Computed values

Within PBE, tungsten vanadium chromium nitride (W₂VCrN₄) in Pmm2 (2/2 superlattice) is found to have a mean bond length at the Cr site for 6-fold coordination of 2.108 angstrom.